Calculated properties

I$_{4}$NpO$_{12}$ (P4$_{2}$/n) by r2SCAN+rVV10 shifted to the HSE06 gap → direct absorption onset at α = 1 μm⁻¹ 3.83 eV, calculated offset of the absorption onset above the band gap 0.12 eV, direct absorption onset at α = 10 μm⁻¹ 5.17 eV, direct absorption coefficient at 589 nm 0.00 per μm, η$_{max}$ of an ideal 0.5 μm thick solar cell (direct transitions only) 0.2 %
As$_{2}$CuGdMg (P3m1) by DFT (r2SCAN) → formation energy relative to the convex hull 10 meV per atom, atomisation energy per atom 4.04 eV/atom, mass density 6.29 g/cc
Sr2YBiO6 (Fm-3m) by DFT (r2SCAN) → conduction-band effective mass 0.46 m_0
CaCrF5 (C2/c) by r2SCAN+U → magnitude of e²qQ/h at the Cr site 18.9 MHz, Cr NQR frequency ν$_{NQR}$ (highest line) 10.8 MHz
Ta4MoSe10 (R3m) by r2SCAN+rVV10 → density of states at the Fermi energy 0.39 per eV per atom
CrMnNbO$_{6}$ (P4$_{2}$nm) by r2SCAN+U → Néel temperature 38 K, T$_{MF}$ 73 K, Curie-Weiss temperature θ$_{CW}$ 34 K, width of the magnon spectrum 28 meV, max. magnon speed 2.2 km/s, minimum magnon velocity v$_{min}$ 0.94 km/s
Al$_{14}$Ca$_{11}$O$_{32}$ (C2) by DFT (r2SCAN) → ⟨V$_{Bader}$⟩(Ca) 13.1 Å^3, ⟨V$_{Bader}$⟩(Al) 3.6 Å^3, ⟨V$_{Bader}$⟩(O) 19.2 Å^3
BiIr4S8 (C2/m) by DFT (r2SCAN) → interband ε$_{2}$ at 3 eV 18, interband ε$_{2}$ at 5 eV 9.5
epidote (Al$_{2}$Ca$_{2}$FeHO$_{13}$Si$_{3}$) by r2SCAN+U → mean atomic volume 10 A^3/atom
Rh$_{5}$TiZr$_{6}$ (Immm) by DFT (r2SCAN) → mean atomic volume 18 A^3/atom
Cu2TeSe3 (Cc) by DFT (r2SCAN) → r2SCAN band gap without spin-orbit coupling 0.52 eV
Ba2Pt2Zn (Immm) by DFT (r2SCAN) → interband ε$_{2}$ at 3 eV 8.1, interband ε$_{2}$ at 5 eV 5.8
CuRh$_{2}$Zr (P4/mmm) by DFT (r2SCAN) → free-carrier plasma energy without interband screening 4.41 eV, smallest principal value of unscreened ħω_p 3.84 eV, lowest volume plasmon energy E$_{p}$ 9.70 eV, solar absorptivity of the opaque material 44 %, luminous transmittance T$_{lum}$ for a 10 nm thin film 11 %, width of the energy range where the principal components of Re ε differ in sign 0.00 eV
Cu$_{8}$GeMg$_{3}$ (R3m) by DFT (r2SCAN) → distance between nearest copper atoms 2.44 Å, distance between the nearest magnesium and copper atoms 2.83 Å, distance between the nearest copper and germanium atoms 2.85 Å
Ir$_{2}$Sc$_{7}$Se$_{2}$ (Imm2) by DFT (r2SCAN) → number of electrons in occupied 3d states per Sc atom 1.8, centroid of the occupied Sc 3d PDOS (E$_{F}$ = 0) -2.04 eV, number of electrons in occupied 5d states per Ir atom 8.1, centroid of the occupied Ir 5d PDOS (E$_{F}$ = 0) -3.00 eV, number of electrons in occupied 4p states per Se atom 4.8, centroid of the occupied Se 4p PDOS (E$_{F}$ = 0) -4.81 eV
F$_{11}$Hf$_{2}$Sn (Ibam) by DFT (r2SCAN) → number of electrons in occupied 5d states per Hf atom 1.4, Hf 5d-band center vs. VBM (occupied states) -6.42 eV, number of electrons in occupied 5s states per Sn atom 1.2, Sn 5s-band center vs. VBM (occupied states) -4.77 eV, number of electrons in occupied 5p states per Sn atom 0.7, Sn 5p-band center vs. VBM (occupied states) -6.74 eV
La3IrNSe (P21/m) by r2SCAN+rVV10 → number of electrons in occupied 5d states per La atom 1.8, centroid of the occupied La 5d PDOS (E$_{F}$ = 0) -2.88 eV, number of electrons in occupied 4f states per La atom 0.2, centroid of the occupied La 4f PDOS (E$_{F}$ = 0) -2.26 eV, number of electrons in occupied 5d states per Ir atom 8.1, centroid of the occupied Ir 5d PDOS (E$_{F}$ = 0) -2.41 eV
Fe3Ni12Pd (P4/mmm) by DFT (r2SCAN) → palladium site moment 0.19 μ_B
NiCu2Zn9 (P-1) by DFT (r2SCAN) → width of the energy range where the principal components of Re ε differ in sign 0.00 eV, average interband ε₂ between 800 and 2500 nm 20
Y2Cu3Zn2 (C2/m) by DFT (r2SCAN) → real part of the dielectric function at 633 nm -7.3, optical dielectric constant (imaginary part, 633 nm) 13
ErNiGe2 (Cmcm) by DFT (r2SCAN) → reflectance at 450 nm 48 %, reflectance at 550 nm 47 %, reflectance at 633 nm 49 %, reflectance at 650 nm 50 %
Au$_{3}$MnZn$_{2}$ (P4/mmm) by DFT (r2SCAN) → bulk modulus B$_{0}$ 130 GPa
Ca$_{2}$MgO$_{6}$W (C2/m) by r2SCAN shifted to the HSE06 gap → b-axis refractive index at 589 nm 2.09, index of refraction for c-polarized light (589 nm) 2.10, RI (589 nm, ⊥ bc plane) 2.11
HfO$_{7}$PbSi$_{2}$ (C2) by DFT (r2SCAN) → EFG V$_{zz}$ (Pb) 29.5 ×10²¹ V/m², EFG asymmetry (Pb) 0.16, EFG V$_{zz}$ (Hf) -14.7 ×10²¹ V/m², EFG asymmetry (Hf) 0.33, magnitude of e²qQ/h at the Hf site 1201 MHz, Hf NQR frequency ν$_{NQR}$ (highest line) 255 MHz
AsGe$_{2}$La$_{6}$S$_{3}$ (C2/m) by r2SCAN+rVV10 → centroid of the occupied S 3p PDOS (E$_{F}$ = 0) -4.11 eV
Ge$_{4}$MnPt$_{3}$Y$_{2}$ (P$\bar{4}$m2) by DFT (r2SCAN) → net magnetic moment μ 0.0 μB per atom
C$_{13}$H$_{17}$ClN$_{4}$O$_{3}$ (P$\bar{1}$) by r2SCAN with spin–orbit coupling → valence-band spin splitting 0.00 meV, VB spin-splitting coefficient α 0.00 eV Å, spin-splitting energy ΔE (CB) 0.00 meV, conduction-band spin-splitting coefficient α 0.00 eV Å
PbTe3 (I4/mmm) by r2SCAN+rVV10 → width of the energy range where the principal components of Re ε differ in sign 0.00 eV, average interband ε₂ between 800 and 2500 nm 17
GaInS$_{2}$Se (Cmc2$_{1}$) by GW (G0W0 from r2SCAN) → calculated minimum direct energy gap 2.81 eV, Z(VBM) 0.77, Z(CBM) 0.80, calculated E$_{gap}$ with SO coupling 2.64 eV, calculated smallest direct gap including spin–orbit coupling (SOC) 2.76 eV
La$_{3}$Rh$_{2}$ (P$\bar{3}$m1) by DFT (r2SCAN) → density of states at the Fermi energy 0.78 per eV per atom
FrLaMnTe$_{3}$ (Cmcm) by r2SCAN+rVV10 → Te 5s-band center vs. VBM (occupied states) -9.97 eV, number of electrons in occupied 5p states per Te atom 4.8, Te 5p-band center vs. VBM (occupied states) -1.44 eV
Cu$_{2}$HfSi$_{4}$Ta (P4mm) by DFT (r2SCAN) → interband ε$_{2}$ at 3 eV 19, interband ε$_{2}$ at 5 eV 14